Computed values

PET-OMat-S (machine-learned potential) run on CoNiSi2 in Pmc21, (010) surface, 5.7 Å film finished: specific surface energy = 2.9 J/m2
r²SCAN+D3(BJ) run on (110)-oriented zinc-blende HgSe surface in F-43m, 10.9-Å-thick slab finished: calculated direct band gap = 0.542 eV; vs experiment: bulk HgSe (F-43m): band gap 0.0 eV (zero-gap material)